First-principles data

Q: What does r²SCAN give for MoPt7 in P-6m2, no. 187?
A: The volume is 15.3 Å³ per atom.

Q: What does HSE06 give for tellurium in Pm-3m, no. 221 (at 3 GPa)?
A: The average DOS within approximately ±0.2 eV of the Fermi level is 0.443 states/eV per atom and the ⟨vF⟩ is 19.19 10⁵ m/s.

Task: estimate the PBEsol result for Sr3TiSiO7 in I4mm, no. 107.
Answer: me* 0.56 m₀

Q: What does TM give for NbCo2Pt in Fm-3m, no. 225?
A: The magnetization M is 0.67 μB/atom.

Q: What does rev-vdW-DF2 give for silicon phosphide in R-3m, no. 166?
A: The elastic stiffness coefficient c33 is 39.89 GPa, the elastic stiffness coefficient c44 is 15.74 GPa and the Poisson's ratio (Voigt–Reuss–Hill average) is 0.192.

Q: What does r²SCAN give for Ba3Ni2O6 in I4/mmm, no. 139 (-0.8% biaxial strain in the (100) plane)?
A: The average DOS within approximately ±0.4 eV of the Fermi level is 0.528 states/eV per atom, the spin polarization ratio near the Fermi energy is 28.12 %, the maximum spin magnetic moment on a single atom is 0.959 μB, the total energy per atom referenced to zero strain is 1.144 meV atom⁻¹ and the avg. in-plane stress (+ = tension) is -1.296 GPa.

Q: What does mTASK give for Ta2NbVC3 in Cm?
A: The average DOS within approximately ±0.2 eV of the Fermi level is 0.398 states/eV per atom.

Q: What does rev-vdW-DF2 give for Mo2VSe2Te4 in P3m1, no. 156 (+2% biaxial strain in the (0001) plane, other dimensions held)?
A: The magnetization M is 0.11 μB/atom.

Task: estimate the RPA@r2SCAN result for La2MoO6 in I-42m, no. 121 (remark: doubtful: it includes the strain energy of another functional's geometry).
Answer: ΔEf -2.95 eV/atom

Task: estimate the rev-vdW-DF2 result for SiCl3 in R-3.
Answer: calculated Eg (direct) 5.012 eV

Task: estimate the GFN1-xTB (tight binding) result for WMoSSe3 in P21/m (remark: doubtful: it relaxed to a cell whose proportions differ from the given one's by over 8%).
Answer: directionally averaged hole effective mass (harmonic mean) 0.914 m₀

Task: estimate the r²SCAN result for LuFeNS in P4/mmm, no. 123 (remark: not the ground state).
Answer: magnetization M 0.98 μB/atom

Task: estimate the rVV10 result for C10H10O4Te2 in P-1 (remark: doubtful).
Answer: me* 1.58 m₀

Q: What does HSE06 give for ZrNi2Hg3 in P6/mmm, no. 191?
A: The average DOS within approximately ±0.2 eV of the Fermi level is 0.460 states/eV per atom.

Q: What does PBEsol+DMFT give for PbMn2S6 in P-31m (remark: not the ground state)?
A: The largest persistent d-electron local moment in the paramagnet is 2.539 μB and the largest equal-time local magnetic moment of any d shell is 2.948 μB.

Q: What does SevenNet-0 (machine-learned potential) give for NbCo3Si2 in P4/mmm, no. 123 (remark: without LO-TO splitting)?
A: The highest optical phonon frequency at Γ is 318 cm-1.

Q: What does HSE06 give for Ta7Ir in Im-3m?
A: The average DOS within approximately ±0.2 eV of the Fermi level is 0.718 states/eV per atom.

Task: estimate the PBEsol result for orthorhombic tridymite (SiO2) in C2221 (-2% uniaxial strain along [100]).
Answer: distance from Si to its farthest first-shell neighbor 1.622 Å and mean ε_trans -0.403 %

Q: What does MN12-SX give for calcium disulfide in Pa-3, no. 205?
A: The calculated Eg (direct) is 3.902 eV.

Q: What does optB88-vdW give for SrAuCu4 in P-6m2, no. 187 (remark: doubtful: it includes the strain energy of another functional's geometry)?
A: The ΔEf is -0.23 eV/atom.

Task: estimate the DD-r2SCANH result for F in P21/c.
Answer: calculated band gap 11.42 eV

Task: estimate the MS-PBEl result for MnAu4Mg3 in I4/mmm, no. 139 (+2.25% biaxial strain in the (001) plane).
Answer: average DOS within approximately ±0.2 eV of the Fermi level 0.332 states/eV per atom, spin polarization ratio near the Fermi energy -17.12 % and maximum spin magnetic moment on a single atom 4.128 μB

Task: estimate the GLLB-SC result for LiAgIn2Se4 in I-4, no. 82 (+2% biaxial strain in the (100) plane, other dimensions held).
Answer: me* 0.16 m₀

Q: What does PBEsol give for MgIn2P2 in P63/mmc?
A: The incompressibility is 62 GPa.